First-principles data

DFT-PBEsol gives Ti$_{2}$Ag (I4/mmm) (lattice fixed to that of Zr$_{2}$Ag) a Fermi-surface average of v$_{F}$ of 3.227 10⁵ m/s.

DFT-PBEsol predicts that Heusler Co2FeGe (Fm-3m) has a Fermi-surface average of v$_{F}$ of 2.692 10⁵ m/s and a largest single-site spin moment (m$_{max}$) of 2.743 Bohr magnetons.

BLYP gives YGaN2 (P4/mmm) a Fermi-surface average of v$_{F}$ of 3.302 10⁵ m/s.

DFT-PBEsol predicts that InAlNSb (P3m1) ([11-20]–[1-100] shear strain: +4.5%) (remark: doubtful) has a Fermi-surface average of v$_{F}$ of 4.411 10⁵ m/s and a strain-induced change in total energy of 1.676 meV per atom.

DFT-PBEsol gives YZn (Pm-3m) (lattice fixed to that of LaZn) (remark: doubtful) a Fermi-surface average of v$_{F}$ of 3.179 10⁵ m/s.

DFT-PBEsol gives B1 AgF a Fermi-surface average of v$_{F}$ of 2.137 10⁵ m/s.

optB88-vdW predicts that CuSnO$_{2}$ (P4mm) (-0.5% (001) biaxial strain) has a Fermi-surface average of v$_{F}$ of 4.608 10⁵ m/s.

DFT-r2SCAN predicts that NbMo$_{2}$ (P-3m1) (remark: doubtful) has a Fermi-surface average of v$_{F}$ of 7.646 10⁵ m/s.

LDA (VWN) predicts that TaWCN (P3m1) (remark: doubtful) has a Fermi-surface average of v$_{F}$ of 4.235 10⁵ m/s.

LAK gives TiVSi2 (Cmmm) (at 8 GPa) (remark: doubtful) a Fermi-surface average of v$_{F}$ of 3.911 10⁵ m/s.

DFT-PBEsol gives Ag$_{2}$AlSn (P-6m2) a Fermi-surface average of v$_{F}$ of 11.06 10⁵ m/s.

PBE+D3(BJ) gives AgZn (R-3m) (remark: doubtful) a Fermi-surface average of v$_{F}$ of 11.78 10⁵ m/s.